Calculated properties

| Crystal | Space group | Case | Functional | Remark | Result | measured |
|---|---|---|---|---|---|---|
| tetragonal La2Cu3Ga4Al | P-4m2, No. 115 | neutral V_Cu defect (4-fold site), 30-atom cell, from the pure elements | r2SCAN | - | formation energy 1.16 eV | - |
| tetragonal IrAl5 | I4/mcm, No. 140 | - | r2SCAN+SOC | - | density of states within about 0.4 eV of the Fermi level 0.273 states/eV per atom | - |
| V3W6Cr2 | - | (110) slab, about 8 Å thick (on the ordered crystal's own axes) | PBEsol | - | density of states within about 0.2 eV of the Fermi level 0.862 states/eV per atom | - |
| L12 AuCu3 | Pm-3m | Be substituting for Au, 1 in 8 | r2SCAN+SOC | doubtful | density of states within about 0.4 eV of the Fermi level 0.296 states/eV per atom | - |
| Ta2WMn | P4/mmm | - | TASK | - | calculated band gap 0.00 eV | - |
| ZrNi3Ge2Si2 | Pm | neutral Ni-on-Zr antisite, 32-atom cell | PBEsol | - | mean outward shift of the defect site's first shell of neighbours -0.102 Å; largest shift of a host atom 0.921 Å | - |
| cubic WMo3 | Fm-3m, No. 225 | Fe_Mo defect (next to 4 Mo and 4 W), 8.33% Fe | PBEsol | doubtful: the moment doesn't fit the electron count, so bands are partly filled on this k-mesh | net spin moment of the cell 2.644 μB; largest spin moment on one atom 2.135 μB | - |
| monoclinic KAgCdS2 | P2/c, No. 13 | neutral V_Cd defect, 30-atom cell, from the pure elements | MS-PBEl | doubtful: it includes the strain energy of another functional's geometry | formation energy 2.45 eV | - |
| tetragonal Ta2Al(101) surface | I4/mcm, No. 140 | 5.9 Å film | r2SCAN | - | calculated band gap 0.00 eV | bulk Ta2Al (P42/mnm): band gap 0 eV (metallic, no gap) |
| hexagonal Sc3NiAl3Si2(10-10) surface | P-62m, No. 189 | 22.7 Å film | PBEsol | - | density of states within about 0.2 eV of the Fermi level 0.422 states/eV per atom | - |
| tetragonal Sc2CuAl | P4/mmm, No. 123 | Zr_Sc defect, 12.5% Zr | LAK | - | density of states within about 0.4 eV of the Fermi level 0.630 states/eV per atom | - |
| BaSrGeS4 | P21/m | - | r2SCAN+SOC | - | formation energy -1.71 eV/atom | - |
| WMo3Cu2Al10 | Cmmm | neutral W-on-Mo antisite (next to 12 Al), 32-atom cell | HISS | - | density of states within about 0.4 eV of the Fermi level 0.062 states/eV per atom | - |
| monoclinic Y3Zn4Ga4 | C2/m, No. 12 | neutral O_i defect, 33-atom cell | HSE06 | - | density of states within about 0.4 eV of the Fermi level 0.191 states/eV per atom | - |
| half-Heusler TiPtGe | F-43m, No. 216 | Cr_Ti defect, 25% Cr | PBEsol+SOC | - | net spin moment of the cell 2.029 μB; largest spin moment on one atom 2.681 μB; largest orbital moment on one atom, in size 0.064 μB | - |
| BaGaSnH | P3m1 | Sb substituting for Sn, 1 in 9 | vdW-DF2 | doubtful: it includes the strain energy of another functional's geometry | substitution energy -0.24 eV | - |